DFT results

We ran DFT-PBE on the (10-10) surface of CoPd (R-3m) (6.1 Å film) (remark: doubtful: it includes the strain energy of another functional's geometry) and found that its surface energy γ is 1.58 J/m^2.